When a 2D slab of HfSTe (-1% biaxial strain in its plane) is calculated with GGA-PBE, the lowest zone-centre optic mode frequency (negative when imaginary) is 86.02 cm^-1.
In experiments on KTa0.5Nb0.5O3 (alloy), the refractive index is 2.275 (film, at 488 nm). When K2TaNbO6 [Pmm2] is calculated with GGA-PBE, the lowest zone-centre optic mode frequency (negative when imaginary) is -143.4 cm^-1, the relative permittivity εr (electronic contribution, averaged over directions) is 5.404 and the direction-averaged n(0) is 2.325.
When Ga2La [P6/mmm, #191] (-1.5% biaxial strain in the (0001) plane) is calculated with PET-OMat-S (machine-learned potential), the lowest zone-centre optic mode frequency (negative when imaginary) is 54.27 cm^-1.
When O3Re [P6_322, #182] (+3% biaxial strain in the (0001) plane) is calculated with GGA-PBE, the lowest zone-centre optic mode frequency (negative when imaginary) is 207.6 cm^-1.
When C3Ta2Zr [P-3m1, #164] (+2.4% uniaxial strain along [0001], other dimensions held) is calculated with GGA-PBEsol, the lowest zone-centre optic mode frequency (negative when imaginary) is 93.93 cm^-1.
We ran PBE+D3(BJ) on CdZnCl4 [P2/m] and found that its lowest zone-centre optic mode frequency (negative when imaginary) is 54.75 cm^-1, its relative permittivity εr (electronic contribution, averaged over directions) is 3.512 and its direction-averaged n(0) is 1.874.
When Al2Co2Cu3 [R3m, #160] is calculated with PET-OMat-S (machine-learned potential), the lowest zone-centre optic mode frequency (negative when imaginary) is 59.66 cm^-1.
When ordered AlSe0.5S0.5 [P-6m2, #187] is calculated with PBE+D4, the lowest zone-centre optic mode frequency (negative when imaginary) is 26.05 cm^-1.
We ran PET-OMat-S+D3(BJ) (machine-learned potential) on ordered Sn0.5Si0.5O2 [Cmmm, #65] and found that its lowest zone-centre optic mode frequency (negative when imaginary) is 118.4 cm^-1.
We ran optB88-vdW on a sheet of NbSe2 (+1.5% uniaxial strain in its plane, at right angles to a shortest lattice vector) and found that its lowest zone-centre optic mode frequency (negative when imaginary) is 121.1 cm^-1.
When anti-CdI2-type CTa2 (+1.2% biaxial strain in the (0001) plane) is calculated with GGA-PBEsol, the lowest zone-centre optic mode frequency (negative when imaginary) is 125.8 cm^-1.
We ran EAM (force field) on Al7Mo [Pm-3, #200] and found that its lowest zone-centre optic mode frequency (negative when imaginary) is 100.9 cm^-1.
We ran MACE-MPA-0 (machine-learned potential) on Ba2AgAuSb2 [P-6m2] and found that its lowest zone-centre optic mode frequency (negative when imaginary) is 47.60 cm^-1.
When Al2GaN4Y [Pm, #6] (on the lattice of InGaAl2N4) is calculated with r²SCAN, the lowest zone-centre optic mode frequency (negative when imaginary) is 121.5 cm^-1, the relative permittivity εr (electronic contribution, averaged over directions) is 5.269 and the direction-averaged n(0) is 2.296.
We ran PET-OMat-S (machine-learned potential) on ordered Sc0.5In0.25Al0.25N [Cmmm, #65] and found that its lowest zone-centre optic mode frequency (negative when imaginary) is 125.3 cm^-1.
We ran MACE-MPA-0 (machine-learned potential) on Ga3AlN2Sb2 [Cmm2] (remark: doubtful: it relaxed to a cell whose proportions differ from the given one's by over 8%) and found that its lowest zone-centre optic mode frequency (negative when imaginary) is -46.68 cm^-1.